First-principles data

Calculations on CuTi2O2(PO4)2 (space group P2_1/c) with r²SCAN+U yield a mean atomic volume of 11.8 Å^3/atom.
With r²SCAN+rVV10, we obtain for orthorhombic perovskite lanthanum yttrium oxide a G-modulus of 66 GPa and a Young modulus of 173 GPa.
Calculations on the (0001) surface of Gd3YO6 (space group R-3) with DFT-r2SCAN yield a surface energy per unit area of 1.28 J m-2.
Calculations on Ta3Ir4Al (space group P4/mmm) with DFT-r2SCAN yield an energy width of the hyperbolic regime of 0.00 eV, a metric chroma (C*) of 3, a L* value of 76.7, a red–green coordinate a* of -1, a CIELAB b* of -2 and a minimum plasma energy over polarizations of 4.25 eV.
With r²SCAN, averaged at 300 K, over all directions, we obtain for Lu2Se3 (space group Fddd) an average effective mass of holes of 0.73 m0.
Calculations on chalcopyrite zinc silicon arsenide (temperature: 600, bands: hse06, carriers: holes, doping: 19) with AMSET without the carriers' screening of phonons (r²SCAN's bands fitted to HSE06's, without spin-orbit coupling) yield a μ_p at 600 K from AMSET of 117 cm² V⁻¹ s⁻¹, an AMSET hole mobility along the second-best axis at 600 K of 111 cm² V⁻¹ s⁻¹, a POP share of the total hole scattering rate at 600 K (pure crystal) of 86 %, an inverse hole lifetime due to polar phonons in the impurity-free crystal at 600 K of 31.5 per ps, a hole mobility at p = 10¹⁹ cm⁻³ and 600 K (AMSET) of 71 cm² V⁻¹ s⁻¹ and a p-type conductivity at p = 10¹⁹ cm⁻³ and 600 K (AMSET) of 113 S/cm.
With DFT-r2SCAN, we obtain for the (001) surface of LiBaYTe3 (space group Cmcm) a surface energy per unit area of 0.44 J m-2.
With phonons at Γ and the response to a field (r²SCAN), we obtain for ScGaO3 (space group P63cm) an AMSET input static dielectric constant ε_0 of 14.8 and an effective polar phonon energy of 78 meV.
Calculations on Sr2Zn2Al (space group Immm) with DFT-r2SCAN yield a density of 4.20 g/cm3, a formation energy with respect to competing phases of -5 meV/atom, a cohesive energy per atom of 2.28 eV per atom and a density of states at the Fermi level of 0.59 per eV per atom.
Calculations on Ga3AlO6 (space group P-1) (temperature: 300, grain: 3) with DFT-r2SCAN yield a κ_L along c at 300 K (r2SCAN-BTE) of 16.82 W/mK.
Calculations on ReRu (space group P-6m2) with DFT-r2SCAN yield a net spin moment of 0.00 μB per atom.
With DFT-r2SCAN, we obtain for BiPd2O4 (space group P-1) a net spin moment of 0.00 μB per atom.
With DFT-HSE06, we obtain for RbPt2Se3 (space group R-3m) a computed band gap of 1.72 eV.
With DD-r²SCANH with spin-orbit coupling, we obtain for CaGa6Te10 (space group C2) an offset of the lowest direct gap above the band gap computed with DD-r²SCANH of 0.25 eV.
With r²SCAN+rVV10, we obtain for SrGa4Se7 (space group Pmn21) a lattice contribution to the thermal conductivity along a at 300 K (Boltzmann transport, r2SCAN functional) of 0.59 W/mK, a κ_ph(300 K) parallel to b from the Peierls–Boltzmann equation at the r²SCAN level of 1.21 W/mK, a κ_L along c at 300 K (r2SCAN-BTE) of 1.09 W/mK, a r2SCAN BTE mean free path Λ_50 at 50% thermal conductivity accumulation at 300 K of 18.8 nm, an isotopically pure average lattice thermal conductivity at 300 K (r2SCAN, BTE) of 0.98 W/mK and a relative weight of four-phonon processes in the scattering of heat-conducting phonons at 300 K (r2SCAN Boltzmann transport) of 14.8 %.
With r²SCAN+rVV10, we obtain for MoPt2 (space group Immm) a computed band gap of 0.00 eV.